{"formula": "CrTi2HfC2N2", "sg": "Cm", "case": "42% unlike-species pairs, Cm ordering", "xc": "MS1", "remark": "doubtful: it includes the strain energy of another functional's geometry", "energy per atom referenced to the Cm-ordered phase with 29% unlike pairs [meV/atom]": -15.71}